Formula & Space group & Functional & V$_{zz}$ at the Rb nucleus [×10²¹ V/m²] & Rb quadrupolar asymmetry parameter η$_{Q}$ & Rb NQCC (absolute value) [MHz] & Highest ν$_{NQR}$(Rb) [MHz] & V$_{zz}$ at the Sr nucleus [×10²¹ V/m²] & Sr quadrupolar asymmetry parameter η$_{Q}$ \\
\hline
monoclinic RbSr$_{2}$SbCl$_{8}$ & P2/m & r²SCAN+rVV10 & 4.24 & 0.61 & 13.7 & 7.26 & 4.55 & 0.45 \\